First-principles data

Task: estimate the r2SCAN meta-GGA result for brittle cleavage along a (100) sheet of Cu solutes occupying Ti lattice sites in titanium nitride TiN in Fm-3m (2.79 Cu per nm² or 1 per 4 primitive cells of the plane, neutral cell, cut between atomic planes 2.12 Å apart, with Ti and N outermost on both sides).
Answer: cohesive stress at a rigid separation of 2.2 Å 2.49 GPa

Task: estimate the r2SCAN meta-GGA result for cleavage on the (01-12) plane of Sb in R-3m (A7 structure, cut between atomic planes 2.92 Å apart).
Answer: cohesive stress at a rigid separation of 0.15 Å 4.41 GPa, cohesive stress at a rigid separation of 0.3 Å 6.40 GPa, cohesive stress at a rigid separation of 0.45 Å 7.05 GPa, cohesive stress at a rigid separation of 0.49 Å 7.06 GPa, cohesive stress at a rigid separation of 0.6 Å 6.94 GPa and cohesive stress at a rigid separation of 0.8 Å 6.19 GPa

Task: estimate the r2SCAN meta-GGA result for cleavage along the (100) plane of aluminum antimonide AlSb in F-43m (cut between atomic planes 1.54 Å apart, with Al outermost on one side and Sb on the other).
Answer: cohesive stress at a rigid separation of 0.15 Å 6.52 GPa, cohesive stress at a rigid separation of 0.3 Å 11.9 GPa, cohesive stress at a rigid separation of 0.45 Å 16.0 GPa, cohesive stress at a rigid separation of 0.6 Å 18.8 GPa, cohesive stress at a rigid separation of 0.8 Å 20.7 GPa and cohesive stress at a rigid separation of 1.05 Å 18.7 GPa

Task: estimate the r2SCAN meta-GGA result for cleavage along the (10-10) plane of Pd$_{2}$Al$_{3}$ intermetallic in P-3m1 (D513 structure, cut between atomic planes 1.22 Å apart, with Al outermost on one side and Pd and Al on the other).
Answer: cohesive stress at a rigid separation of 1.4 Å 12.7 GPa, cohesive stress at a rigid separation of 1.9 Å 7.74 GPa, cohesive stress at a rigid separation of 2.6 Å 3.62 GPa and cohesive stress at a rigid separation of 3.6 Å 1.01 GPa